Calculated properties

| Formula | Symmetry | Functional | Result |
|---|---|---|---|
| Rb2CuF5 | P4/mmm, #123 | DFT-r2SCAN | density 3.74 g/cc; signed distance to the hull of all other phases (positive above) -29 meV/atom; atomisation energy per atom 3.67 eV per atom |
| InTcO4 | I41/a, #88 | DFT-r2SCAN | density 4.71 g/cc; signed distance to the hull of all other phases (positive above) 290 meV/atom; atomisation energy per atom 4.73 eV per atom |
| delta′-LiAl3 | Pm-3m | DFT-PBE | shear elastic modulus 43 GPa; Young modulus 106 GPa |
| CrGeO4 | C2/m, #12 | r2SCAN+U | shear elastic modulus 131 GPa; Young modulus 333 GPa |
| AgFeCrF7 | Cc, #9 | r2SCAN+rVV10 | density 4.67 g/cc; signed distance to the hull of all other phases (positive above) 11 meV/atom |
| Mg3P2 | P-3m1 | an optimally tuned hybrid (PBE-based) | calculated E_g^dir − E_g (optimally tuned hybrid) 0.80 eV; optimally tuned short-range exact-exchange fraction 24.3 %; Wannier spread Ω of the orbital used for tuning 3.08 Å² |
| ThOs2Ge2 | P4/nmm, #129 | DFT-r2SCAN | density 13.64 g/cc; atomisation energy per atom 6.40 eV per atom; density of states at the Fermi energy 0.66 per eV per atom |
| NaW2O6 | Cmcm, #63 | DFT-r2SCAN | ΔH_f -2.2 eV per atom |
| Li6NI2Br | I4/m, #87 | DFT-r2SCAN | volume per atom 20 Å³/atom |
| HfIr3B4 | P63/m, #176 | DFT-r2SCAN | total magnetic moment per atom 0.0 μ_B/atom |
| CeTh2H6 | I4/mmm, #139 | r2SCAN+rVV10 | density 8.22 g/cc; atomisation energy per atom 4.09 eV per atom |
| Hf(SeO3)2 | C2/m, #12 | DFT-HSE06 | calculated E_g 5.3 eV |